AuGaS2 (space group Cc), Cl on S's site, site 4a at 0.26 0.17 0.77, in the growth that favours it most; r2SCAN with HSE06 band edges (remark: further charges may be stable); energy of defect formation with the Fermi level at the gap centre: 1.74 eV
RhGeTe (space group Pbca), Rh vacancy (V(Rh)), optimal growth conditions for forming the defect; r2SCAN with HSE06 band edges; formation energy at the VBM for charge state +1: 1.68 eV; formation energy at the VBM for charge state 0: 2.05 eV; formation energy at the VBM for charge state -1: 2.81 eV